Simulation summary

ZrMoS4 in P-6m2, P substituting for S (next to 3 Zr), under -1.6% of biaxial strain in the (0001) plane, 1 in 16
functional: r2SCAN+D3(BJ)-ATM
energy of substitution: 2.78 eV

Au2In3Sb in R3m, no. 160, Zn atom occupying an In lattice site (Zn_{In}) (site 1 of 3), sublattice concentration 1/12
functional: SevenNet-l3i5 (machine-learned potential)
energy of substitution: 0.11 eV

Pb7S5Te2 in P-1, no. 2, Li atom occupying a Pb lattice site (Li_{Pb}) (next to 5 S and 1 Te), sublattice concentration 1/14
functional: GGA-PBEsol
energy of substitution: -0.49 eV

Ta2W2CN3 in Cmm2, no. 35, Hf atom occupying a W lattice site (Hf_{W}), sublattice concentration 1/8
functional: r²SCAN
energy of substitution: -3.19 eV